SCAN+rVV10 predicts that MgPbSnS3 in P3m1, No. 156 (remark: doubtful: the gap is so narrow that the bands may be inverted) has a hole effective mass m_h* harmonically averaged over directions of 0.221 m_0.
r2SCAN+D3(BJ) gives a Bi atom occupying a Ti lattice site (Bi_Ti) in 1T-TiTe2 (sublattice concentration 1/9) an electronic DOS in a window of about ±0.4 eV centered on the Fermi energy of 0.420 states/eV per atom.
PBEsol gives a neutral vacancy on the Au sublattice (V_Au) in LaAu2Ge2 in I4/mmm, No. 139 (pure-element reservoirs, 25-atom supercell) a formation energy E_f of 0.64 eV.
PBEsol+SOC gives the (0001) face of AmCl3 in P6_3/m, No. 176 (8.2 Å thick) a largest local spin magnetic moment μ_spin of 5.790 μB and a maximum on-site orbital magnetic moment (absolute value) of 1.908 μB.